DFT results

[HSE06] ordered Hf0.5Zr0.5O2 (space group Pc), W–F complex (W(Hf)–F(O)), polar orthorhombic phase, Hf and Zr in alternate (001) planes, charge +1, spin 1, on the O site with 2 Hf and 1 Zr at a mean 2.11 Å, about C1 symmetry, nucleus: W with 6 O at 2.02 to 2.22 Å and 1 F at 2.14 Å, part of the defect and with the most spin (remark: transition-metal guests' couplings missed their lab check; much of the isotropic part may be the PAW potential's error; the PAW potential made test molecules' isotropic parts too large; the orbital term is left out, and may be large; the isotropic part lacks core polarization; in a test radical the isotropic part was over 25% off the all-electron value): isotropic component of the ¹⁸³W hyperfine interaction = -190 MHz
[HSE06] monoclinic hafnium dioxide (space group P2_1/c), W–Sn complex (W(Hf)–Sn(Hf)), charge +1, spin 1/2, about C1 symmetry, nucleus: W with 7 O at 1.93 to 2.21 Å, part of the defect and with the most spin (remark: transition-metal guests' couplings missed their lab check; much of the isotropic part may be the PAW potential's error; the PAW potential made test molecules' isotropic parts too large; the orbital term is left out, and may be large; the isotropic part lacks core polarization; in a test radical the isotropic part was over 25% off the all-electron value): isotropic component of the ¹⁸³W hyperfine interaction = -178 MHz